Computed values

With r2SCAN meta-GGA, we obtain for a W2Cu9Rb9S13(100) slab (P2_1) a specific surface energy of 0.04 J/m2.
With r2SCAN meta-GGA, we obtain for a Sc2CSe(10-11) slab (P6_3/mmc) a specific surface energy of 1.33 J/m2.
Calculations on a ZnMg4O5(15-2) slab (C2/c) with r²SCAN+rVV10 yield a specific surface energy of 1.22 J/m2.
With r2SCAN meta-GGA, we obtain for an orthorhombic ScLaO3(101) slab a specific surface energy of 1.42 J/m2.
With r2SCAN meta-GGA, we obtain for an AlCo16Nb16Ge12Si3(110) slab (I-43m) (nonmagnetic calculation) a specific surface energy of 2.61 J/m2.
Calculations on a C1b SnAuMn(111) slab with r2SCAN meta-GGA yield a specific surface energy of 1.00 J/m2.
In experiments on SiC (phase not stated), the mean surface energy is 2.8 J/m² (ceramic). With r²SCAN+rVV10, we obtain for the (10-10) facet of moissanite-6H (SiC) a specific surface energy of 3.82 J/m2.
With r2SCAN meta-GGA, we obtain for a RuNiW2(110) slab (P4/mmm) (nonmagnetic calculation) a specific surface energy of 3.33 J/m2.
Calculations on a Pr2Si2C9(0001) slab (P6/mmm) with r²SCAN+rVV10 yield a specific surface energy of 0.25 J/m2.
Calculations on a RuCo2ScB2(110) slab (Cmmm) with r2SCAN meta-GGA yield a specific surface energy of 2.41 J/m2.
Calculations on an Al3DyC3(111) slab (Pnma) with r²SCAN+rVV10 yield a specific surface energy of 2.05 J/m2.
With DFT (PBEsol), we obtain for a Zr9N10(0001) slab (P6_3/mmc) a specific surface energy of 0.41 J/m2.
With r²SCAN+rVV10, we obtain for a GaInAs2(100) slab (Pmn2_1) a specific surface energy of 0.63 J/m2.
Calculations on a Re3B4(10-11) slab (P6_3/mmc) with r2SCAN meta-GGA yield a specific surface energy of 3.57 J/m2.
Calculations on a Bi8Rh5(20-1) slab (C2/m) with r²SCAN+rVV10 yield a specific surface energy of 0.72 J/m2.
Calculations on an Al2ScTe4(0001) slab (R-3m) with r²SCAN+rVV10 yield a specific surface energy of 0.13 J/m2.